First-principles data

[HSE] LaYAgAl [P4mm] (remark: doubtful: it includes the strain energy of another functional's geometry): E_f = -0.40 eV/atom
[MACE-MPA-0 (machine-learned potential)] tetragonal Al₂Ti₂Zr [P4/mbm]: K_0 = 127 GPa
[HSE] orthorhombic ZnBaOSe [Cmcm]: calculated direct band gap = 3.015 eV
[PET-OMat-S (machine-learned potential)] rhombohedral Zn₃Ni₃Ge [R3̄m]: atomic volume = 13.5 A^3/atom
[rVV10] tetragonal BeSe [P4/nmm]: lowest ω_opt(Γ) (< 0 if imaginary) = 124.9 cm-1
[PET-MAD-S 1.6 (machine-learned potential)] monoclinic AgBS₂ [C2/m]: lowest ω_opt(Γ) (< 0 if imaginary) = 67.22 cm-1
[GGA-PBEsol] In4N3P [Pm]: lowest ω_opt(Γ) (< 0 if imaginary) = 58.18 cm-1
[DFT-LDA] Ta2NbMoP4 [P3m1]: electronic DOS in a window of about ±0.2 eV centered on the Fermi energy = 0.312 states/eV per atom
[GGA-PBEsol] cubic Ag₃Te [Pm3̄m]: electronic DOS in a window of about ±0.2 eV centered on the Fermi energy = 0.230 states/eV per atom, mean magnitude of the group velocity on the Fermi surface = 10.43 10⁵ m/s, direction-averaged Drude plasma frequency = 6.296 eV, (ρλ)_avg over directions = 14.42 10⁻¹⁶ Ω m²
[PET-OMAD-S (machine-learned potential)] tetragonal Cu₄Zn₄As₃P [I4mm]: atomic volume = 14.9 A^3/atom
[r2SCAN+D3(BJ)-ATM] triclinic C₂FNO [P1̄] (remark: without LO-TO splitting): highest optical phonon frequency at Γ = 2317 cm-1
[HSE] TaGeSi [C2/c] (remark: doubtful: it includes the strain energy of another functional's geometry): E_f = -0.35 eV/atom
[HSE] WMnRuAl [F-43m] (remark: without LO-TO splitting): highest optical phonon frequency at Γ = 341 cm-1
[SevenNet-0 (machine-learned potential)] tetragonal AuPt₅ [P4/mmm], (001) plane strained biaxially by -2.4%: lowest ω_opt(Γ) (< 0 if imaginary) = 34.04 cm-1
[r2SCAN+SOC] cubic IrSrCsH₆ [F4̄3m]: electron effective mass = 0.91 m_e
[DD-RSH-CAM] Na2Bi2O2SSe [P4mm], +1.5% uniaxial strain along [001]: calculated direct band gap = 2.390 eV
[r²SCAN] monoclinic Al₅CuNi₂ [Pm]: unit-cell parameter a = 4.399 Å, length of lattice vector b = 2.853 Å, c-axis length = 8.696 Å, crystal density = 4.963 g/cm³, average nearest-neighbor distance ⟨d_NN⟩ = 2.475 Å, conventional-cell β = 104.5 degrees
[GGA-PBEsol] triclinic BaBS₃ [P1]: unit-cell parameter a = 4.352 Å, length of lattice vector b = 6.578 Å, c-axis length = 9.302 Å, crystal density = 3.310 g/cm³, average nearest-neighbor distance ⟨d_NN⟩ = 2.084 Å
[r²SCAN] orthorhombic BeCd₂SeTe₂ [Imm2]: E_f = -0.54 eV/atom
[HSE] rhombohedral PbCd₄S₅ [R3m]: calculated direct band gap = 2.244 eV
[TPSS] orthorhombic CrTi₂ [Cmcm], ε = +2.4% along [010], all other strain components zero: electronic DOS in a window of about ±0.2 eV centered on the Fermi energy = 1.461 states/eV per atom
[GGA-PBEsol] AlCu3 [Pmmm]: K_0 = 148 GPa
[MACE-MPA-0+D3(BJ) (machine-learned potential)] monoclinic In₃AsS₃ [Cm]: VRH shear modulus G = 13.08 GPa, modulus of elasticity (Hill average) = 34.61 GPa, VRH Poisson's ratio = 0.323, longitudinal wave velocity of the polycrystalline aggregate = 3.343 km/s, aggregate shear-wave velocity V_S = 1.711 km/s, Debye characteristic temperature from elastic data = 189.4 K
[r²SCAN] trigonal HgCd₅Se₄Te₂ [P3m1]: calculated direct band gap = 0.146 eV
[HSE] Fr2ZnF4 [I4/mmm]: E_f = -2.62 eV/atom
[DFT-LDA] orthorhombic Ac₄N₂O₂BrCl [C222] (remark: doubtful): electron effective mass = 0.35 m_e
[r2SCAN+SOC] KNa2Au3P2 [R-3m], +4.5% shear strain between [1-100] and [0001]: calculated energy gap = 0.37 eV
[HSE] CsCl-type AgLa [Pm3̄m]: calculated energy gap = 0.00 eV; vs measured: band gap 0 eV (a metal, no gap)
[SevenNet-0 (machine-learned potential)] Na4H3F [I4/mmm]: atomic volume = 13.7 A^3/atom
[GGA-PBEsol] Lu2HfO5 [C2/c] (remark: doubtful: two programs disagree under PBEsol): electron effective mass = 0.45 m_e
[r²SCAN] LiIn2BiI6 [R3]: E_f = -0.81 eV/atom
[GGA-PBEsol] tetragonal BeTe [P4₂/mnm]: calculated direct band gap = 2.140 eV; vs measured: BeTe (F-43m): smallest direct gap 4.1 eV (298 K)